A surface O atom (bonded to H and Si, and to Al of the adsorbate; 0.1 Å above the adsorbate-free surface's top heavy atom) beside intact adsorbed AlMe2F on α-cristobalite SiO2(101) with 4.9 single silanols per nm² (coverage 0.61 per nm²) was studied in r2SCAN ΔSCF on r2SCAN+rVV10 geometries (remark: its lab check passed, but had no case like this), where its core-level O 1s binding energy (from the vacuum level of the adsorbate-free surface, calibrated to one measured line) equals 540.02 eV, its core-level O 1s binding-energy shift (relative to the substrate's own line) equals 2.04 eV, its initial-state part of the O 1s shift (relative to the substrate's own line) equals 1.66 eV and its final-state (screening) part of the O 1s shift (relative to the substrate's own line) equals 0.38 eV.

Within r2SCAN ΔSCF on r2SCAN+rVV10 geometries, a surface O atom (bonded to 2 Hf, and to Ta of the adsorbate; 0.1 Å above the adsorbate-free surface's top heavy atom; one of 2 alike) beside the adsorbed product of the step O-H* + TaCl5 → O-TaCl4* + HCl on monoclinic HfO$_{2}$(001) hydroxylated to 7.6 bridged OH groups/nm² (coverage 0.95 per nm²) (remark: its lab check passed, but had no case like this; the product may have lower forms) is found to have a core-level O 1s binding energy (from the vacuum level of the adsorbate-free surface, calibrated to one measured line) of 535.54 eV, a core-level O 1s binding-energy shift (relative to the substrate's own line) of 0.24 eV, an initial-state part of the O 1s shift (relative to the substrate's own line) of 0.36 eV and a final-state (screening) part of the O 1s shift (relative to the substrate's own line) of -0.12 eV.

An O atom (in C6H15O3Si; bonded to C and Si, and to W of the surface; one of 2 alike) of reacted Si(OEt)4 (split into C6H15O3Si (on W) and C2H5O (on W)) on bare W(110) (coverage 0.88 per nm²) was studied in RPBE ΔSCF on r2SCAN+rVV10 geometries (remark: its lab check passed, but had no case like this; other products may be lower), where its core-level O 1s binding energy (from the Fermi level, calibrated to one measured line) equals 532.20 eV.

Within PBEsol ΔSCF on r2SCAN+rVV10 geometries, an O atom (bonded to C and Si, and to Ga of the surface) of intact adsorbed Si(OEt)4 on InGaZnO$_{4}$ (amorphous, 6.9 surface OH per nm²) (coverage 0.86 per nm²) (remark: its lab check passed, but had no case like this; one small patch, and a learned potential made the glass; the surface is metastable, as it has a lower form; partly dissociated, with a bond stretched by over 18%; a bond of the surface opens) is found to have a core-level O 1s binding energy (from the vacuum level of the adsorbate-free surface, calibrated to one measured line) of 536.62 eV and a core-level O 1s binding-energy shift (relative to the substrate's own line) of 1.97 eV.

Within PBEsol ΔSCF on r2SCAN+rVV10 geometries, an O atom (in Cl3OW; bonded to W, and to Ru of the surface) of reacted WOCl4 (split into Cl3OW (on Ru) and Cl (on Ru)) on bare Ru(0001) (coverage 0.99 per nm²) (remark: its lab check passed, but had no case like this; other products may be lower) is found to have a core-level O 1s binding energy (from the Fermi level, calibrated to one measured line) of 530.49 eV.

Within HSE06 ΔSCF on r2SCAN+rVV10 geometries, a surface O atom (bonded to 2 Al, and to Hf of the adsorbate; accepting an H bond from O; level with the adsorbate-free surface's top heavy atom) beside the adsorbed product of the step O-H* + HfCl4 → O-HfCl3* + HCl on hydroxylated α-Al2O3(0001), with 15.3 bridging OH per nm² (coverage 0.73 per nm²) (remark: its lab check passed, but had no case like this; the product may have lower forms) is found to have a core-level O 1s binding energy (from the vacuum level of the adsorbate-free surface, calibrated to one measured line) of 534.07 eV and a core-level O 1s binding-energy shift (relative to the substrate's own line) of -0.09 eV.

An O atom (bonded to H and C) of intact adsorbed hexafluoroacetylacetone (enol) on pristine Si$_{0.5}$Ge$_{0.5}$(100) with buckled dimers in a p(2×2) arrangement (coverage 0.82 per nm²) was studied in HSE06 ΔSCF on r2SCAN+rVV10 geometries (remark: its lab check passed, but had no case like this; one random arrangement of the alloy), where its core-level O 1s binding energy (from the vacuum level of the adsorbate-free surface, calibrated to one measured line) equals 537.81 eV.

A surface O atom (bonded to 3 Zr, and to Hf of the adsorbate; 0.4 Å below the adsorbate-free surface's top heavy atom) beside intact adsorbed Hf(NMe2)4 on pristine ($\bar{1}$11) facet of m-ZrO$_{2}$ (coverage 0.75 per nm²) was studied in HSE06 ΔSCF on r2SCAN+rVV10 geometries (remark: its lab check passed, but had no case like this), where its core-level O 1s binding energy (from the vacuum level of the adsorbate-free surface, calibrated to one measured line) equals 535.02 eV and its core-level O 1s binding-energy shift (relative to the substrate's own line) equals -0.16 eV.